First-principles data

We ran r²SCAN+rVV10 on the reaction O-H* + WF6 → O-WF5* + HF (first ligand exchange) on dried amorphous SiO2, with strained, exposed Si and 1.4 free OH per nm² (1.45 nm² cell) (remark: this method missed its lab check on barriers; one patch of a glass that a learned potential made) and found that its energy of the transition state with respect to the infinitely separated reactants is 0.24 eV and its reverse energy barrier from the product state before desorption is 1.02 eV.